First-principles data

Task: estimate the r²SCAN+rVV10//rev-vdW-DF2 result for the reaction Ru(CH3)Cp(CO)2(g) + 1/3 CH3OH(g) + 37/6 O2(g) → Ru(s) + 19/3 CO2(g) + 2 CO(g) + 14/3 H2(g) (remark: this method missed its lab check, putting depositions too far uphill).
Answer: ΔEel for the reaction -22.00 eV, ΔG at 200 °C with each gas at 1 bar -25.80 eV, ΔG at 300 °C with each gas at 1 bar -26.44 eV and ΔG at 400 °C with each gas at 1 bar -27.08 eV

Task: estimate the r²SCAN+rVV10//rev-vdW-DF2 result for the reaction Mo(N(CH3)2)4(g) + 3 (CH3)3CNH2(g) → Mo(s) + 3 CH3C(CH2)CH3(g) + HN(CH3)2(g) + 6 HCN(g) + 10 H2(g) (remark: this method missed its lab check, putting depositions too far uphill).
Answer: ΔEel for the reaction 15.70 eV, ΔG at 200 °C with each gas at 1 bar 2.25 eV, ΔG at 300 °C with each gas at 1 bar 0.00 eV and ΔG at 400 °C with each gas at 1 bar -2.27 eV

Task: estimate the rev-vdW-DF2 result for the reaction Rh(C2H4)2Cp(g) + 5/2 CH3OH(g) → Rh(s) + 2 C2H4(g) + 5/2 HCHO(g) + 5/2 C2H2(g) + 5/2 H2(g) (remark: this method missed its lab check, putting depositions too far uphill).
Answer: ΔEel for the reaction 8.48 eV, ΔG at 200 °C with each gas at 1 bar 3.29 eV, ΔG at 300 °C with each gas at 1 bar 2.41 eV and ΔG at 400 °C with each gas at 1 bar 1.53 eV